Calculated properties

Formula; Case; Theory; Remark; log10 of the pre-exponential factor in s⁻¹ at 25 °C, including the zero-point contribution; log10 of the first-order rate constant in s⁻¹ at 400 °C for a molecule adjacent to the bond; log10 of the rate in s⁻¹, normalized per bond, at the equilibrium gas loading for 1 bar and 400 °C; log10 of the pre-exponential factor in s⁻¹ at 400 °C, including the zero-point contribution; log10 of the first-order rate constant in s⁻¹ at 900 °C for a molecule adjacent to the bond; log10 of the rate in s⁻¹, normalized per bond, at the equilibrium gas loading for 1 bar and 900 °C
amorphous SiO2 with one OH group to six Si (modelled as Si36O75H6); reaction Si-O + HBr → Si-Br + H-O of one molecule with one Si-O bond, at one 1.61 Å bond picked as typical, with the attacked Si bonded to 4 O, and the leaving O to 2 Si at an angle of 170° to the bond; transition-state theory on r2SCAN+rVV10; "not checked against measurements; the glass is a bond-switching model; rough, as the saddle's unstable mode wasn't resolved; the attacked bond doesn't fully break; a higher saddle may lie on the way; no tunnelling or back reaction"; 10.4; -4.2; -9.9; 11.1; 2.5; -3.5